tetragonal ordered Ti0.5Zr1.5Pd (P4mm, No. 99) was studied in DFT (PBEsol), where its elastic constant C33 equals 163.1 GPa, its elastic constant C44 equals 70.62 GPa, its Poisson's ratio (Hill average) equals 0.335, its longitudinal speed of sound in a polycrystal equals 5.096 km/s, its transverse speed of sound in a polycrystal equals 2.538 km/s and its elastic Debye temperature equals 320.8 K. Y4PdAg2Ga (R-3m) was studied in DFT (PBEsol), where its elastic constant C33 equals 136.7 GPa, its elastic constant C44 equals 31.19 GPa, its Poisson's ratio (Hill average) equals 0.321, its longitudinal speed of sound in a polycrystal equals 4.223 km/s, its transverse speed of sound in a polycrystal equals 2.171 km/s and its elastic Debye temperature equals 257.6 K. rhombohedral Ca3GeN3 (R-3, No. 148) was studied in r2SCAN meta-GGA, where its elastic constant C33 equals 138.0 GPa, its elastic constant C44 equals 56.81 GPa, its Poisson's ratio (Hill average) equals 0.223, its longitudinal speed of sound in a polycrystal equals 6.777 km/s, its transverse speed of sound in a polycrystal equals 4.049 km/s and its elastic Debye temperature equals 527.0 K. tetragonal Mo2LaSi2C (P4/mmm, No. 123) was studied in DFT (PBEsol), where its elastic constant C33 equals 300.9 GPa, its elastic constant C44 equals 97.26 GPa and its Poisson's ratio (Hill average) equals 0.247. Within HSE06 hybrid DFT, tetragonal Ta2Ba3O7 (I4/mmm, No. 139) is found to have an elastic constant C33 of 242.2 GPa, an elastic constant C44 of 52.60 GPa and a Poisson's ratio (Hill average) of 0.290. Within DFT (PBEsol), tetragonal W2VSi6 (I4/mmm, No. 139) is found to have an elastic constant C33 of 513.5 GPa, an elastic constant C44 of 214.2 GPa, a Poisson's ratio (Hill average) of 0.175, a longitudinal speed of sound in a polycrystal of 7.412 km/s, a transverse speed of sound in a polycrystal of 4.650 km/s and an elastic Debye temperature of 647.0 K. tetragonal BiCuCa (P4/nmm, No. 129) was studied in r2SCAN meta-GGA, where its elastic constant C33 equals 81.08 GPa, its elastic constant C44 equals 23.94 GPa, its Poisson's ratio (Hill average) equals 0.278, its longitudinal speed of sound in a polycrystal equals 3.448 km/s, its transverse speed of sound in a polycrystal equals 1.913 km/s and its elastic Debye temperature equals 218.8 K. W2Mo5C7 (P-6m2) was studied in HSE12s, where its elastic constant C33 equals 1030 GPa, its elastic constant C44 equals 317.8 GPa and its Poisson's ratio (Hill average) equals 0.206. tetragonal Ga3CuBa (I4mm, No. 107) was studied in DFT (PBEsol), where its elastic constant C33 equals 90.02 GPa, its elastic constant C44 equals 45.98 GPa, its Poisson's ratio (Hill average) equals 0.266, its longitudinal speed of sound in a polycrystal equals 4.021 km/s, its transverse speed of sound in a polycrystal equals 2.270 km/s and its elastic Debye temperature equals 274.2 K. Within HSE06 hybrid DFT, MoMn2Si (C2/m) is found to have an elastic constant C33 of 541.9 GPa, an elastic constant C44 of 167.8 GPa, a Poisson's ratio (Hill average) of 0.252, a longitudinal speed of sound in a polycrystal of 7.847 km/s, a transverse speed of sound in a polycrystal of 4.521 km/s and an elastic Debye temperature of 658.2 K. Within DFT-LDA, MgHgPbSiP4 (I-4) is found to have an elastic constant C33 of 102.0 GPa, an elastic constant C44 of 37.24 GPa, a highest zone-centre vibration of the computed cell of 470.6 cm⁻¹, a Poisson's ratio (Hill average) of 0.321, a longitudinal speed of sound in a polycrystal of 4.599 km/s and a transverse speed of sound in a polycrystal of 2.364 km/s. Within DFT (PBEsol), tetragonal Co4TiGe6 (I-42m, No. 121) is found to have an elastic constant C33 of 268.1 GPa, an elastic constant C44 of 75.63 GPa, a Poisson's ratio (Hill average) of 0.318, a longitudinal speed of sound in a polycrystal of 5.651 km/s, a transverse speed of sound in a polycrystal of 2.920 km/s and an elastic Debye temperature of 402.0 K.